Computed values

At the r²SCAN ΔSCF on HSE06 geometries level, a Ge atom (bonded to 2 Si at 2.40 Å and 2 Ge at 2.43 to 2.44 Å; 3.9 Å from the defect's centre; 4.9 Å into the Si0.5Ge0.5 from the interface) at a Si vacancy (charge 0; 2.1 Å into the Si0.5Ge0.5 from the interface) in a stack of fully strained Si$_{0.5}$Ge$_{0.5}$ epilayer on (001)-oriented silicon (remark: atoms' shifts narrowly missed their lab check; one small model of the interface) shows a Ge 2p CLS vs. the mean BE in the defect-free Si$_{0.5}$Ge$_{0.5}$ interior of -0.08 eV.

According to HSE06 ΔSCF, a Ge atom (bonded to 2 Si at 2.40 to 2.45 Å and 1 Ge at 2.48 Å; 0.0 Å from the defect's centre; 1.0 Å into the Si0.75Ge0.25 from the interface) at a Ge dangling bond (backed by two Si and one Ge) (charge -1; 1.0 Å into the Si0.75Ge0.25 from the interface) in a stack of relaxed Si$_{0.75}$Ge$_{0.25}$(001) capped with SiO$_{2}$ (remark: atoms' shifts narrowly missed their lab check; one small model of the interface; the alloy is an ordered stand-in) has a defect-induced shift in the Ge 2p binding energy of the same atom of -1.34 eV.

According to PBEsol ΔSCF on HSE06 geometries, a Ge atom (bonded to 1 F at 1.78 Å and 3 Ge at 2.45 to 2.46 Å; bonded to the added F; 0.7 Å into the Ge from the interface) at a Ge dangling bond (backed by three Ge) with added F (charge 0; 0.1 Å into the amorphous HfO2 from the interface) in a stack of HfO$_{2}$ on (001)-oriented Ge (remark: atoms' shifts narrowly missed their lab check; one small model of the interface; includes a wider rearrangement of the stack; atoms move off their sites) has a defect-induced shift in the Ge 2p binding energy of the same atom of 0.32 eV, a Ge 2p ΔBE, initial-state part (with defect minus without, same atom) of 0.12 eV and a core-hole screening contribution to the Ge 2p shift with respect to the same atom in the absence of the defect of 0.20 eV.